amorphous InGaZnO4 of low density (5.53 g/cm³), Ga atom (bonded to 4 O; 3.70 Å from the defect) at interstitial H (charge +1; as a hydroxyl; nearest metals Zn at 2.4 Å, Zn at 2.4 Å, Zn at 2.4 Å, Ga at 2.4 Å and In at 2.7 Å) by DFT (r2SCAN) (remark: such values missed their lab check; a learned potential made the glass) -> quadrupole coupling C_Q of ⁷¹Ga 24.6 MHz, field-gradient asymmetry η 0.27